Computed values

Compound, Symmetry, Functional, Remark, Theoretical E_g [eV]
HfF4, I4/mmm, HSE, -, 7.46
Sm3Bi, I-4, r²SCAN, 4f levels left out, 0.00